DFT results

MgLaCu2Al (I-4m2); PET-OMat-S (machine-learned potential); formation energy -0.26 eV per atom
TaTe2Se2 (Pma2); DFT (r2SCAN); formation energy -0.42 eV per atom
NiAl5 (P-3m1); DFT (r2SCAN); formation energy -0.15 eV per atom
CaYSe2 (P4/mmm); DFT (r2SCAN); formation energy -2.16 eV per atom
HoAu2 (I4/mmm); MACE-MPA-0 (machine-learned potential); formation energy -0.88 eV per atom
Fe2Pd3Pt3 (Fmmm); hybrid DFT (HSE06) (remark: not the ground state; doubtful: it includes the strain energy of another functional's geometry); formation energy -0.41 eV per atom
CuGe2As3 (Imm2); r2SCAN+SOC; formation energy -0.07 eV per atom
Sc6Ru3Ir2 (Immm); BEEF-vdW; formation energy -0.67 eV per atom
Cu7Zn2 (P-62m); hybrid DFT (HSE06) (remark: doubtful: it includes the strain energy of another functional's geometry); formation energy -0.02 eV per atom
CoNi3Ag2Al6 (I4mm); DFT-PBEsol; formation energy -0.46 eV per atom
La3As2S (P-3m1); r2SCAN+SOC (remark: doubtful: it includes the strain energy of another functional's geometry); formation energy -2.08 eV per atom
ordered Ga0.7Al0.3 (C2/m); DFT (LDA) (remark: doubtful: it includes the strain energy of another functional's geometry); formation energy 0.06 eV per atom
La5Ga2 (C2/c); DFT (r2SCAN) (remark: doubtful: it includes the strain energy of another functional's geometry); formation energy -0.37 eV per atom
Cr5Al (Cmmm); BLYP (remark: doubtful: it includes the strain energy of another functional's geometry); formation energy 0.04 eV per atom
Mo2VS3Se3 (Cm), nanosheet, 1 monolayer; PET-OMAD-S (machine-learned potential) (remark: doubtful: it includes the strain energy of another functional's geometry); formation energy -0.85 eV per atom
Al6AsN5 (P31m); SG4; formation energy -1.07 eV per atom
Ti6Mo2Al3Co (Cmmm); optPBE-vdW (remark: doubtful: it includes the strain energy of another functional's geometry); formation energy -0.35 eV per atom
FeCo6Pd (P3m1); DFT (r2SCAN); formation energy 0.05 eV per atom
TeSeO4 (Ima2); DFT-PBEsol; formation energy -0.97 eV per atom
KC2N5H4O6 (P1); r2SCAN+D3(BJ); formation energy -0.53 eV per atom
MnCr2TaO8 (Cmmm); DFT (r2SCAN) (remark: not the ground state); formation energy -2.43 eV per atom
W5Ir4Ni (P4/mmm); DFT-PBEsol; formation energy -0.22 eV per atom
SrAu2P (I-4m2); BEEF-vdW; formation energy -0.63 eV per atom
Mg4Pt2GaSi (P-6m2); DFT (r2SCAN); formation energy -0.70 eV per atom